Calculated properties

We ran PBEsol on tetragonal ZrRuCoSi2 (space group I-4m2) and found that its lowest optical-branch frequency at the BZ center (negative for an imaginary mode) is 133.4 cm-1, its basal-plane ρe-ph at room temperature is 24.01 uOhm cm, its ρc (phonon-limited, 300 K) is 10.93 uOhm cm, its electron-phonon coupling parameter is 0.266 and its electron MFP at room temperature is 8.146 nm. When monoclinic BaAgAuSiSe4 (space group C2) is calculated with r2SCAN, the E_f is -0.90 eV atom⁻¹.